DFT results

1. aluminum nitride (AlN), pair made of Al-site Ca and Al-site Ca (Ca(Al)–Ca(Al)), charge +1, spin 3/2, about C1 symmetry, nucleus: N with 2 Al at 1.85 to 1.86 Å and 2 Ca at 2.22 to 2.28 Å, with the most spin: HSE (remark: the ground state is unsure) net p spin on the atom (in its PAW sphere) 0.505 electrons
2. α-alumina, pair made of Al-site Ga and Al-site Mg (Ga(Al)–Mg(Al)), charge +2, spin 3/2, about C1 symmetry, nucleus: O with 4 Al at 1.87 to 2.02 Å, 4.59 Å from the atom with the most spin: HSE net p spin on the atom (in its PAW sphere) 0.114 electrons
3. gallium nitride (GaN), pair made of Ga-site Li and N-site O (Li(Ga)–O(N)), charge 0, spin 1/2, about Cs symmetry, nucleus: Li with 2 N at 1.94 Å and 1 O at 2.01 Å, part of the defect, 2.43 Å from the atom with the most spin: HSE net p spin on the atom (in its PAW sphere) 0.002 electrons
4. β-silicon nitride, N-site Se (Se(N)), charge +2, spin 1/2, on the N site with 3 Si at a mean 1.73 Å, about C3h symmetry, nucleus: N with 3 Si at 1.78 Å, 2.75 Å from the atom with the most spin, mean of 2 alike: HSE net p spin on the atom (in its PAW sphere) 0.132 electrons
5. sinoite (disilicon dinitride oxide), pair made of N on the O site and O on the N site (N(O)–O(N)), charge -1, spin 1/2, about C1 symmetry, nucleus: O with 2 Si at 1.62 Å, 3.5 Å from the atom with the most spin: HSE (remark: this charge is never the stable one) net p spin on the atom (in its PAW sphere) 0.005 electrons
6. quartz (silica) (P3₂21), pair made of Si-site Sn and Li in an interstitial position (Sn(Si)–Liᵢ), charge 0, spin 1/2, about C1 symmetry, nucleus: O with 1 Si at 1.60 Å, 1 Li at 1.86 Å and 1 Sn at 2.07 Å, 2.07 Å from the atom with the most spin: HSE net p spin on the atom (in its PAW sphere) 0.004 electrons
7. hexagonal boron nitride, pair made of B-site Be and a vacancy on the N sublattice (Be(B)–V(N)), at the measured lattice, charge -1, spin 1/2, about C2v symmetry, nucleus: N with 3 B at 1.44 to 1.45 Å, 4.09 Å from the atom with the most spin, mean of 2 alike: HSE net p spin on the atom (in its PAW sphere) 0.004 electrons
8. baddeleyite (zirconia), Zr-site Hg (Hg(Zr)), charge -1, spin 1/2, about C1 symmetry, nucleus: O with 2 Zr at 2.08 to 2.11 Å and 1 Hg at 2.20 Å, with the most spin: HSE (remark: this charge is never the stable one) net p spin on the atom (in its PAW sphere) 0.334 electrons
9. hafnon (hafnium silicate), Hf-site Cu (Cu(Hf)), charge 0, spin 3/2, about Cs symmetry, nucleus: O with 1 Si at 1.64 Å, 1 Cu at 2.02 Å and 1 Hf at 2.27 Å, 2.02 Å from the atom with the most spin: HSE (remark: a lower, rearranged state exists; the ground state is unsure) net p spin on the atom (in its PAW sphere) 0.104 electrons
10. cubic yttrium oxide, pair made of Y-site Ge and an O self-interstitial (Ge(Y)–Oᵢ), charge 0, spin 1/2, on the Y site with 6 O at a mean 2.28 Å, about C1 symmetry, nucleus: O with 4 Y at 2.24 to 2.38 Å and 1 O at 2.56 Å, 2.56 Å from the atom with the most spin: HSE (remark: this charge is never the stable one) net p spin on the atom (in its PAW sphere) 0.037 electrons
11. HZO (HfZrO₄) (Pc), Hf-site Rh (Rh(Hf)), polar orthorhombic phase, Hf and Zr in alternate (001) planes, charge -2, spin 1/2, about C1 symmetry, nucleus: O with 1 Hf at 2.03 Å and 2 Zr at 2.03 to 2.12 Å, 2.83 Å from the atom with the most spin: HSE net p spin on the atom (in its PAW sphere) 0.006 electrons
12. rutile tin dioxide (P4₂/mnm), pair made of Sn-site Sb and Sn-site Zn (Sb(Sn)–Zn(Sn)), charge +1, spin 1, about C1 symmetry, nucleus: O with 2 Sn at 2.14 to 2.16 Å and 1 Zn at 2.29 Å, with the most spin: HSE net p spin on the atom (in its PAW sphere) 0.731 electrons